Within harmonic transition-state theory on RPBE//rev-vdW-DF2, the reaction Ru(C6H6)(chd)* + O* → Ru(C6H6)* + cyclo[CH(O)CH2CH2CHCHCH]* on Ru(0001) precovered with 7.5 O per nm² (1.59 nm² cell, chd: 1,3-cyclohexadiene) (remark: only an estimate, as no saddle converged; may be too fast, as any rise to the separated fragments isn't counted) is found to have a log10 of the forward reaction rate per site in s⁻¹ at unit coverages and 200 °C of -42.9, a log10 of the forward reaction rate per site in s⁻¹ at unit coverages and 300 °C of -33.3 and a log10 of the forward reaction rate per site in s⁻¹ at unit coverages and 400 °C of -26.5.